## Co9H (space group P63mc)
DFT-r2SCAN results
net magnetic moment: 1.6 μB/atom

## NiBO₃ (space group R3̄c, rhombohedral)
r2SCAN+rVV10 results
net magnetic moment: 0.2 μB/atom

## GdAg4In (space group F-43m)
DFT-r2SCAN results
net magnetic moment: 0.0 μB/atom

## BaHf(BO3)2 (space group R-3c)
DFT-HSE06 results
net magnetic moment: 0.0 μB/atom

## DyRuB4 (space group Cmmm)
DFT-PBE results
remark: 4f moments left out
net magnetic moment: 0.0 μB/atom

## Heusler Pd₂MnSb (space group Fm3̄m, cubic)
DFT-PBE results
net magnetic moment: 1.1 μB/atom
lab value: saturation moment per atom 1.1 μB (L2_1 Heusler)

## Hg₂Ni₃F₁₅ (space group P1, triclinic)
r2SCAN+U results
net magnetic moment: 0.1 μB/atom

## LaAl₂Si₂ (space group P3̄m1, trigonal)
DFT-PBE results
net magnetic moment: 0.0 μB/atom

## AsHBr₂ (space group P2₁/c, monoclinic)
r2SCAN+D4 results
net magnetic moment: 0.0 μB/atom

## NaLuCr₂O₈ (space group I4̄m2, tetragonal)
DFT-r2SCAN results
net magnetic moment: 0.0 μB/atom

## Sb₇AsO₁₂ (space group R3m, rhombohedral)
DFT-r2SCAN results
net magnetic moment: 0.0 μB/atom

## SrFeP (space group P6₃/mmc, hexagonal)
DFT-r2SCAN results
net magnetic moment: 0.0 μB/atom

## Nb₂GaC MAX phase (space group P6₃/mmc, hexagonal)
DFT-r2SCAN results
net magnetic moment: 0.0 μB/atom

## KSH (space group P21/m)
DFT-r2SCAN results
net magnetic moment: 0.0 μB/atom

## Tl₃W₂Cl₉ (space group R3m, rhombohedral)
r2SCAN+U results
net magnetic moment: 0.0 μB/atom

## Co3Fe3O8 (space group C2/m)
DFT-r2SCAN results
net magnetic moment: 0.1 μB/atom

## Li₂AgBiI₆ (space group C2, monoclinic)
r2SCAN+rVV10 results
net magnetic moment: 0.0 μB/atom

## Na₂Cu(OH)₄ (space group P2₁/c, monoclinic)
DFT-r2SCAN results
net magnetic moment: 0.0 μB/atom

## LiPO3 (space group Pbcm)
DFT-r2SCAN results
net magnetic moment: 0.0 μB/atom

## LiCuSbO₄ (space group C2/c, monoclinic)
r2SCAN+D4 results
net magnetic moment: 0.0 μB/atom

## Li2AuBr3 (space group R-3m)
r2SCAN+rVV10 results
net magnetic moment: 0.0 μB/atom

## Na₂CuFeO₄ (space group I4̄, tetragonal)
r2SCAN+U results
net magnetic moment: 0.0 μB/atom

## Li₂BeCl₄ (space group P4̄2m, tetragonal)
r2SCANh results
net magnetic moment: 0.0 μB/atom

## Mn₂PN₃ (space group Cc, monoclinic)
r2SCAN+rVV10 results
net magnetic moment: 0.0 μB/atom